Computed values

HSE06 gives the F_O–F_O complex in rutile (TiO₂) (charge 0, spin 1, about C2 symmetry, nucleus: Ti with 6 O at 2.00 to 2.03 Å, with the most spin, mean of 2 alike) (remark: hardly checked against measurements for such a metal; much of the isotropic part may be the PAW potential's error; the orbital term is left out, and may be large) a ⁴⁷Ti isotropic hyperfine coupling constant of 14.7 MHz.

r²SCAN+rVV10//rev-vdW-DF2 predicts that the reaction CH3CCH2N(CH3)CH3* → N(CH3)2* + CH3CCH2* on Al-terminated NiAl(100) (remark: the same calculation in rev-vdW-DF2 missed its lab check) has an activation barrier relative to the adsorbed reactant of 0.82 eV.